[DD-PBE0 on HSE06 geometries] monoclinic hafnium oxide [P2_1/c], N–N complex (NO–NO), charge +1, spin 1/2, on the O site with 3 Hf at a mean 2.08 Å and the O site with 3 Hf at a mean 2.08 Å, about C1 symmetry, nucleus: Hf with 6 O at 2.05 to 2.25 Å and 1 N at 2.19 Å, 2.19 Å from the atom with the most spin (remark: the isotropic part lacks core polarization): A_iso(¹⁷⁷Hf) = -10.1 MHz, ¹⁷⁷Hf anisotropic hyperfine parameter b (A∥ = a + 2b) = 0.76 MHz
[PBEsol on HSE06 geometries] HfZrO4 [Pc], Al on Hf's site, polar orthorhombic phase, Hf and Zr in alternate (001) planes, charge +1, spin 1, about C1 symmetry, nucleus: Hf with 7 O at 2.02 to 2.23 Å, 3.73 Å from the atom with the most spin (remark: a lower, rearranged state exists; the isotropic part lacks core polarization): A_iso(¹⁷⁷Hf) = -9.94 MHz, ¹⁷⁷Hf anisotropic hyperfine parameter b (A∥ = a + 2b) = -0.19 MHz
[hybrid DFT (HSE06)] hafnon (hafnium silicate), Al dopant on a Si site (AlSi), charge +1, spin 1, about C2 symmetry, nucleus: Hf with 8 O at 2.05 to 2.29 Å, 2.19 Å from the atom with the most spin, mean of 2 alike (remark: a lower, rearranged state exists; the isotropic part lacks core polarization): A_iso(¹⁷⁷Hf) = -7.13 MHz, ¹⁷⁷Hf anisotropic hyperfine parameter b (A∥ = a + 2b) = -0.37 MHz
[r2SCAN on HSE06 geometries] IGZO [P2/m], Hf–vacancy complex (HfIn–VIn), Ga and Zn ordered in rows, charge -1, spin 1/2, on the In site with 6 O at a mean 2.19 Å and the In site with 6 O at a mean 2.19 Å, about C1 symmetry, nucleus: Hf with 6 O at 1.96 to 2.25 Å, part of the defect, 5.24 Å from the atom with the most spin (remark: the isotropic part lacks core polarization): A_iso(¹⁷⁷Hf) = -0.18 MHz, ¹⁷⁷Hf anisotropic hyperfine parameter b (A∥ = a + 2b) = 0.02 MHz